We ran CCSD(T)//ωB97X-D3(BJ) on gaseous MgF(NH2) (name: amidofluoromagnesium) (remark: not checked against measurements) and found that its ionization energy without geometry relaxation is 9.28 eV, its adiabatic ionisation potential (AIP) is 8.99 eV, its EA_v is 0.12 eV, its AEA is 0.43 eV and its vertical detachment energy (VDE) of the anion is 1.02 eV.
We ran r2SCAN-D4//ωB97X-D3(BJ) on gaseous Mo(N2) (name: (dinitrogen)molybdenum) and found that its ionization energy without geometry relaxation is 7.43 eV.
We ran PBE0-D3(BJ)//ωB97X-D3(BJ) on gaseous TaCl4(OH) (name: tetrachloro(hydroxo)tantalum) (remark: not checked against measurements) and found that its ionization energy without geometry relaxation is 10.81 eV, its adiabatic ionisation potential (AIP) is 9.86 eV, its EA_v is 1.98 eV, its AEA is 2.23 eV and its vertical detachment energy (VDE) of the anion is 2.58 eV.
When gaseous PdMe (name: methylpalladium) is calculated with PBE0-D3(BJ)//ωB97X-D3(BJ) (remark: not checked against measurements), the ionization energy without geometry relaxation is 8.09 eV, the adiabatic ionisation potential (AIP) is 7.99 eV, the EA_v is 0.99 eV, the AEA is 1.02 eV and the vertical detachment energy (VDE) of the anion is 1.00 eV.
We ran B2GP-PLYP-D3(BJ)//ωB97X-D3(BJ) on gaseous i-C3F7CN (name: heptafluoroisobutyronitrile) and found that its ionization energy without geometry relaxation is 13.71 eV.
We ran r2SCAN-D4//ωB97X-D3(BJ) on gaseous VEtCl3 (name: trichloro(ethyl)vanadium) (remark: not checked against measurements) and found that its ionization energy without geometry relaxation is 8.27 eV, its adiabatic ionisation potential (AIP) is 8.13 eV, its EA_v is 2.42 eV, its AEA is 2.89 eV and its vertical detachment energy (VDE) of the anion is 3.25 eV.
We ran ωB97M-V//ωB97X-D3(BJ) on gaseous InCl3(NHMe2) (name: trichloro(dimethylamine)indium) (remark: not checked against measurements) and found that its ionization energy without geometry relaxation is 11.01 eV, its adiabatic ionisation potential (AIP) for forming the cation as weakly bound fragments is 9.21 eV, its AEA is 1.38 eV and its vertical detachment energy (VDE) of the anion is 2.64 eV.
When gaseous CClI3 (name: chlorotriiodomethane) is calculated with CCSD(T)//ωB97X-D3(BJ), the ionization energy without geometry relaxation is 9.10 eV.
We ran r2SCAN-D4//ωB97X-D3(BJ) on gaseous ZrCl3(OSiH3) (name: trichloro(siloxo)zirconium) (remark: not checked against measurements) and found that its ionization energy without geometry relaxation is 10.61 eV, its adiabatic ionisation potential (AIP) is 10.67 eV, its EA_v is 0.38 eV, its AEA is 1.21 eV and its vertical detachment energy (VDE) of the anion is 2.04 eV.
When gaseous SiHFI2 (name: fluorodiiodosilane) is calculated with B2GP-PLYP-D3(BJ)//ωB97X-D3(BJ), the ionization energy without geometry relaxation is 9.68 eV and the adiabatic ionisation potential (AIP) is 9.45 eV.
When gaseous GaMe2Cl (name: chlorodimethylgallium) is calculated with r2SCAN-D4//ωB97X-D3(BJ) (remark: this method's mean absolute error is over its lab check's limit), the ionization energy without geometry relaxation is 9.60 eV.
When gaseous AlCl2 (name: aluminium dichloride) is calculated with B2GP-PLYP-D3(BJ)//ωB97X-D3(BJ) (remark: not checked against measurements), the ionization energy without geometry relaxation is 8.81 eV, the EA_v is 1.74 eV, the AEA is 2.25 eV and the vertical detachment energy (VDE) of the anion is 2.76 eV.
When gaseous SnMe3(OH) (name: hydroxotrimethyltin) is calculated with r2SCAN-D4//ωB97X-D3(BJ) (remark: not checked against measurements), the ionization energy without geometry relaxation is 9.10 eV and the adiabatic ionisation potential (AIP) is 8.54 eV.
When gaseous CFCl (name: chlorofluoromethylene) is calculated with B2GP-PLYP-D3(BJ)//ωB97X-D3(BJ), the ionization energy without geometry relaxation is 10.85 eV, the adiabatic ionisation potential (AIP) is 9.98 eV and the AEA is 1.10 eV.
We ran B2GP-PLYP-D3(BJ)//ωB97X-D3(BJ) on gaseous WO2(OiPr)2 (name: diisopropoxodioxotungsten) (remark: not checked against measurements; spin-contaminated) and found that its ionization energy without geometry relaxation is 10.59 eV.
When gaseous SiCl2(OiPr) (name: dichloro(isopropoxo)silicon) is calculated with r2SCAN-D4//ωB97X-D3(BJ) (remark: not checked against measurements), the ionization energy without geometry relaxation is 8.38 eV, the adiabatic ionisation potential (AIP) is 7.15 eV, the EA_v is 1.12 eV, the AEA is 2.33 eV and the vertical detachment energy (VDE) of the anion is 3.27 eV.
We ran B2GP-PLYP-D3(BJ)//ωB97X-D3(BJ) on gaseous MgH(tBu) (name: (tert-butyl)hydridomagnesium) (remark: not checked against measurements) and found that its ionization energy without geometry relaxation is 7.87 eV, its adiabatic ionisation potential (AIP) is 7.21 eV, its AEA is 0.22 eV and its vertical detachment energy (VDE) of the anion is 0.69 eV.
We ran ωB97M-V//ωB97X-D3(BJ) on gaseous SiI(NMe2)3 (name: tris(dimethylamino)iodosilane) (remark: not checked against measurements) and found that its ionization energy without geometry relaxation is 8.21 eV and its adiabatic ionisation potential (AIP) is 7.68 eV.
We ran r2SCAN-D4//ωB97X-D3(BJ) on gaseous GeF(OH)3 (name: fluorotrihydroxygermane) (remark: not checked against measurements) and found that its ionization energy without geometry relaxation is 11.44 eV, its adiabatic ionisation potential (AIP) is 10.97 eV, its AEA is 0.50 eV and its vertical detachment energy (VDE) of the anion is 2.56 eV.
When gaseous NiHCl (name: chlorohydridonickel) is calculated with ωB97M-V//ωB97X-D3(BJ) (remark: not checked against measurements), the ionization energy without geometry relaxation is 11.07 eV, the adiabatic ionization potential with rearrangement of the cation is 8.14 eV, the EA_v is 2.29 eV, the AEA is 2.52 eV and the vertical detachment energy (VDE) of the anion is 2.62 eV.
When gaseous SnMe3Br (name: bromotrimethyltin) is calculated with B2GP-PLYP-D3(BJ)//ωB97X-D3(BJ) (remark: not checked against measurements), the ionization energy without geometry relaxation is 9.59 eV, the adiabatic ionisation potential (AIP) is 9.02 eV, the AEA is 0.27 eV and the vertical detachment energy (VDE) of the anion is 1.89 eV.
When gaseous GaH2(NH2) (name: amidodihydridogallium) is calculated with r2SCAN-D4//ωB97X-D3(BJ) (remark: this method's mean absolute error is over its lab check's limit), the ionization energy without geometry relaxation is 9.69 eV.
When gaseous AlCl2(NMe2) (name: dichloro(dimethylamido)aluminium) is calculated with PBE0-D3(BJ)//ωB97X-D3(BJ), the ionization energy without geometry relaxation is 8.73 eV.
When gaseous IrH2Cl2 (name: dichlorodihydridoiridium) is calculated with r2SCAN-D4//ωB97X-D3(BJ) (remark: not checked against measurements), the ionization energy without geometry relaxation is 9.15 eV, the adiabatic ionisation potential (AIP) is 9.01 eV, the EA_v is 2.48 eV, the AEA is 2.73 eV and the vertical detachment energy (VDE) of the anion is 2.86 eV.
We ran PBE0-D3(BJ)//ωB97X-D3(BJ) on gaseous MgCl(NMe2) (name: chloro(dimethylamido)magnesium) (remark: not checked against measurements) and found that its ionization energy without geometry relaxation is 7.70 eV, its adiabatic ionisation potential (AIP) is 7.45 eV, its EA_v is 0.24 eV, its AEA is 0.89 eV and its vertical detachment energy (VDE) of the anion is 1.58 eV.
We ran CCSD(T)//ωB97X-D3(BJ) on gaseous MoO(OH)2 (name: dihydroxooxomolybdenum) (remark: not checked against measurements; a ground state's spin is unsure) and found that its ionization energy without geometry relaxation is 8.43 eV, its adiabatic ionisation potential (AIP) is 7.90 eV, its EA_v is 1.05 eV and its AEA is 1.37 eV.
We ran ωB97M-V//ωB97X-D3(BJ) on gaseous ZnCl(OPh) (name: chloro(phenoxo)zinc) (remark: not checked against measurements) and found that its ionization energy without geometry relaxation is 8.27 eV, its adiabatic ionisation potential (AIP) is 7.97 eV, its EA_v is 0.07 eV, its AEA is 1.18 eV and its vertical detachment energy (VDE) of the anion is 2.59 eV.
When gaseous Ru(C6H6)2 (name: bis(benzene)ruthenium) is calculated with r2SCAN-D4//ωB97X-D3(BJ) (remark: not checked against measurements), the ionization energy without geometry relaxation is 6.34 eV and the adiabatic ionisation potential (AIP) is 5.46 eV.
When gaseous Ba(OH)2 (name: dihydroxobarium) is calculated with ωB97M-V//ωB97X-D3(BJ) (remark: not checked against measurements), the ionization energy without geometry relaxation is 9.26 eV, the adiabatic ionisation potential (AIP) is 8.10 eV, the EA_v is 0.14 eV, the AEA is 0.21 eV and the vertical detachment energy (VDE) of the anion is 0.24 eV.
We ran CCSD(T)//ωB97X-D3(BJ) on gaseous CH2F2 (name: difluoromethane) and found that its ionization energy without geometry relaxation is 13.50 eV and its adiabatic ionisation potential (AIP) is 12.70 eV.
When gaseous Cr(PF3)2 (name: bis(trifluorophosphine)chromium) is calculated with ωB97M-V//ωB97X-D3(BJ) (remark: not checked against measurements), the ionization energy without geometry relaxation is 6.70 eV, the adiabatic ionisation potential (AIP) is 5.46 eV, the EA_v is 1.13 eV, the AEA is 1.33 eV and the vertical detachment energy (VDE) of the anion is 1.50 eV.
When gaseous As(vinyl) (name: vinylarsenic) is calculated with ωB97M-V//ωB97X-D3(BJ) (remark: not checked against measurements), the ionization energy without geometry relaxation is 8.26 eV, the adiabatic ionisation potential (AIP) is 8.19 eV, the EA_v is 0.95 eV, the AEA is 1.03 eV and the vertical detachment energy (VDE) of the anion is 1.04 eV.